Computed values

optB88-vdW//rev-vdW-DF2 run on reaction Mo(CH2CHCH2)Cp(CO)2* → Mo(CH2CCH2)Cp(CO)2* + H* on Mo(321) precovered with 10.8 O per nm², 1.67 nm² cell (remark: the same calculation in rev-vdW-DF2 missed its lab check on clean surfaces' barriers) finished: transition-state energy referenced to the vapour-phase reactant = 0.26 eV
RPBE//rev-vdW-DF2 run on CH3CH2I(ad) → CH2CH2I(ad) + H(ad) on Cp/Ru(0001) (Cp precoverage 1.9 × 10¹⁴ cm⁻²), 1.59 nm² cell (remark: any barrier to entering the layer is left out; the saddle is mainly another motion than the bond's breaking; a reactant or product has no intact minimum; further bonds break past the saddle) finished: transition-state energy referenced to the vapour-phase reactant = 0.13 eV
optB88-vdW//rev-vdW-DF2 run on BH3(ads) → BH2(ads) + H(ads) on Rh(111) with 1.3 nm⁻² of preadsorbed hexafluoroacetylacetonate, 1.57 nm² cell, hfac: hexafluoroacetylacetonate (remark: the same calculation in rev-vdW-DF2 missed its lab check on clean surfaces' barriers; any barrier to entering the layer is left out) finished: transition-state energy referenced to the vapour-phase reactant = -2.39 eV
optB88-vdW//rev-vdW-DF2 run on BH2OC(CF3)(CHC(CF3)(O))(a) → BHOC(CF3)(CHC(CF3)(O))(a) + H(a) on iridium(100) (remark: the same calculation in rev-vdW-DF2 missed its lab check) finished: transition-state energy referenced to the vapour-phase reactant = -1.69 eV